- Ta2NbN3 (P-6), -2% biaxial strain in the (10-10) plane: DFT-PBE strain energy 18.02 meV/atom, mean in-plane normal stress in the tension-positive convention -12.87 GPa
- Si4GeC3 (P-43m), -2% uniaxial strain along [111]: DFT-r2SCAN strain energy 5.480 meV/atom, tension-positive uniaxial stress -6.929 GPa
- Fe2PtPdNi8 (Pm), -3% uniaxial strain along [001]: SevenNet-l3i5 (machine-learned potential) strain energy 4.526 meV/atom, tension-positive uniaxial stress -4.016 GPa
- NaBaHfBiO6 (F-43m), -2.25% uniaxial strain along [110]: CHGNet 0.3.0 (machine-learned potential) strain energy 1.244 meV/atom, tension-positive uniaxial stress -2.926 GPa
- ZrWC2 (P-6m2), +1% biaxial strain in the (0001) plane: PET-OMat-S (machine-learned potential) strain energy 4.212 meV/atom, mean in-plane normal stress in the tension-positive convention 5.678 GPa
- InPS4 (I-4), +3% uniaxial strain along [001]: DFT-PBE strain energy 1.167 meV/atom, tension-positive uniaxial stress 0.480 GPa
- zinc oxide (ZnO), +1.5% uniaxial strain along [0001]: rigid-ion Morse (force field) strain energy 0.830 meV/atom, tension-positive uniaxial stress 1.593 GPa
- Hf2ZrNbO8 (Amm2), -0.75% uniaxial strain along [100]: DFT-PBEsol strain energy 0.531 meV/atom, tension-positive uniaxial stress -1.935 GPa